DFT results

ordered Si0.5Ge0.4Sn0.1 (#44), +1.2% uniaxial strain along [001]; GFN1-xTB (tight binding); energy difference ΔE with respect to the unstrained lattice: 0.755 meV atom⁻¹; axial stress under uniaxial loading (tensile positive): 0.868 GPa
Pd6CrY (#123); PBEsol (remark: not the ground state; without LO-TO splitting); ω_max(Γ): 212 cm-1
ReWNb2S8 (#6); r²SCAN+rVV10; calculated density: 6.058 g/cm³; avg. NN distance r_NN: 2.410 Å; lattice parameter a: 6.460 Å; b: 12.31 Å; c-axis lattice parameter: 6.462 Å; cell angle beta (conventional cell): 119.9 degrees
VTa4B6 (#65); PET-MAD-S 1.6 (machine-learned potential); frequency of the lowest Γ-point optical mode (negative values denote imaginary frequencies): 103.6 cm-1
SiH4 (#217), -1.6% biaxial strain in the (111) plane; MACE-MPA-0+D3(BJ) (machine-learned potential); energy difference ΔE with respect to the unstrained lattice: 0.242 meV atom⁻¹; half-trace of the in-plane stress tensor (compression negative): -0.206 GPa
Ti2WNb3C6 (#164); r2SCAN; atomic volume: 10.7 Å³ per atom
C4Cl3CoO4Si (#146); HSE06+D3(BJ); calculated bandgap: 5.43 eV
ZnCdLa2P2O2 (#115), on the lattice of La2CdZnAs2O2; MACE-MPA-0 (machine-learned potential); G_H: 29.12 GPa; Young's modulus (Voigt–Reuss–Hill average): 75.27 GPa; C11: 121.5 GPa; C12: 32.53 GPa; C13: 37.14 GPa; C33: 90.44 GPa
TaAg2LiSe4 (#111); PET-OMat-S (machine-learned potential); incompressibility: 17 GPa
ZnCd2Sc (#225); PBEsol; frequency of the lowest Γ-point optical mode (negative values denote imaginary frequencies): 109.7 cm-1
C3H6N8 (#2), at 0.5 GPa; r²SCAN+D3(BJ); frequency of the lowest Γ-point optical mode (negative values denote imaginary frequencies): 54.92 cm-1
Pt6CrNb (#123); MACE-MPA-0 (machine-learned potential); frequency of the lowest Γ-point optical mode (negative values denote imaginary frequencies): 82.41 cm-1